First-principles data

[DFT-HSE06] P-4m2 InGaAs2(100) [zincblende (110)] on F-43m ZnTe(110) (remark: not checked against measurements): valence offset (film less substrate) = 0.14 eV, conduction offset (film less substrate) = -1.32 eV
[r2SCAN+rVV10 with dielectric-dependent hybrid r2SCAN band edges] tetragonal CuAlSe₂(101) covered by tetragonal CuInS₂(101) (remark: not checked against measurements): valence offset (film less substrate) = 0.17 eV, conduction offset (film less substrate) = -1.23 eV
[r2SCAN+rVV10 with HSE06 band edges] cubic InSb(100) covered by tetragonal BPO₄(100): valence offset (film less substrate) = -7.84 eV, conduction offset (film less substrate) = 1.71 eV
[r2SCAN+rVV10 with dielectric-dependent hybrid r2SCAN band edges] I-42d CuInSe2(103) on I-42d CuGaSe2(103), fit 3 (remark: not checked against measurements): valence offset (film less substrate) = -0.05 eV, conduction offset (film less substrate) = -0.60 eV
[r2SCAN+rVV10 with HSE06 band edges] I4/mmm Nd2O2Te(103) on Pnma LaYO3(100) (remark: 4f levels left out): valence offset (film less substrate) = 2.46 eV, conduction offset (film less substrate) = -1.72 eV
[r2SCAN+rVV10 with HSE06 band edges] orthorhombic Ag₂GeS₃(100) covered by olivine-type Ca₂GeO₄(101): valence offset (film less substrate) = -1.36 eV, conduction offset (film less substrate) = 2.47 eV
[r2SCAN+rVV10 with HSE06 band edges] tetragonal Cu₂HgGeS₄(001) covered by tetragonal BaSrTi₂O₆(110) [perovskite (100)]: valence offset (film less substrate) = -1.59 eV, conduction offset (film less substrate) = 0.63 eV
[r2SCAN+rVV10 with HSE06 band edges] P212121 BaSiO3(001) on C2/m Ga2O3(100): valence offset (film less substrate) = -0.19 eV, conduction offset (film less substrate) = 2.11 eV
[r2SCAN+rVV10 with HSE06 band edges] hexagonal BeO(112̄0) covered by trigonal Ge₂Sb₂Te₅(0001): valence offset (film less substrate) = 3.86 eV, conduction offset (film less substrate) = -5.40 eV
[r2SCAN+rVV10 with HSE06 band edges] tetragonal BaTe₃(001) covered by tetragonal ZnGa₂Se₄(001): valence offset (film less substrate) = 0.27 eV, conduction offset (film less substrate) = 1.32 eV
[r2SCAN+rVV10 with HSE06 band edges] cubic GaN(110) covered by cubic HfO₂(111): valence offset (film less substrate) = -1.10 eV, conduction offset (film less substrate) = 1.33 eV; vs observed: the interface of GaN with HfO2: valence band offset = 0.3 eV (in size), conduction band offset = 0.9 eV (HfO2's edge is the higher, PEALD HfO2, XPS)
[r2SCAN+rVV10 with HSE06 band edges] orthorhombic MoO₃(100) covered by tetragonal Ga₂AsP(100) [zincblende (110)]: valence offset (film less substrate) = 2.94 eV, conduction offset (film less substrate) = 1.50 eV
[r2SCAN+rVV10 with HSE06 band edges] P63mc GaN(10-10) on P2/c ScNbO4(010): valence offset (film less substrate) = 2.14 eV, conduction offset (film less substrate) = 0.21 eV
[r2SCAN+rVV10 with HSE06 band edges] Ibam Ba2ZnBi2(011) on P-6m2 InSe(0001): valence offset (film less substrate) = 1.69 eV, conduction offset (film less substrate) = 0.62 eV
[r2SCAN+rVV10] tetragonal AgGaS₂(101) covered by tetragonal MgSiAs₂(101), lattice match 3 (remark: this method missed its lab check): valence offset (film less substrate) = 0.09 eV, conduction offset (film less substrate) = -0.04 eV
[r2SCAN+rVV10 with HSE06 band edges] tetragonal SrO₂(001) covered by cubic AlP(100): valence offset (film less substrate) = 0.80 eV, conduction offset (film less substrate) = -1.64 eV
[r2SCAN+rVV10 with HSE06 band edges] orthorhombic Mg₂SiO₄(010) covered by cubic InSb(110): valence offset (film less substrate) = 3.48 eV, conduction offset (film less substrate) = -3.21 eV
[r2SCAN+rVV10 with HSE06 band edges] tetragonal InGaSb₂(100) [zincblende (110)] covered by hexagonal InGaO₃(101̄2): valence offset (film less substrate) = -3.56 eV, conduction offset (film less substrate) = -0.38 eV
[DFT-HSE06] tetragonal AlInP₂(112) [zincblende (110)] covered by tetragonal Ga₂AsP(100) [zincblende (110)], lattice match 3 (remark: not checked against measurements): valence offset (film less substrate) = 0.43 eV, conduction offset (film less substrate) = 0.01 eV
[r2SCAN+rVV10 with HSE06 band edges] chalcopyrite MgGeAs₂(100) covered by cubic ZrO₂(111): valence offset (film less substrate) = -3.29 eV, conduction offset (film less substrate) = 0.19 eV
[r2SCAN+rVV10 with HSE06 band edges] hexagonal WS₂(0001) covered by cubic Cu₃TaS₄(110): valence offset (film less substrate) = 0.34 eV, conduction offset (film less substrate) = 1.68 eV
[r2SCAN+rVV10 with HSE06 band edges] P63mc InN(0001)A on Fm-3m Rb2TeCl6(111): valence offset (film less substrate) = 0.17 eV, conduction offset (film less substrate) = -2.22 eV
[r2SCAN+rVV10 with HSE06 band edges] antifluorite Li₂O(111) covered by SiC(111)B (F4̄3m): valence offset (film less substrate) = 1.33 eV, conduction offset (film less substrate) = -3.12 eV
[r2SCAN+rVV10 with HSE06 band edges] orthorhombic Ca₃GeO(011) covered by hexagonal WS₂(0001): valence offset (film less substrate) = -1.08 eV, conduction offset (film less substrate) = -0.18 eV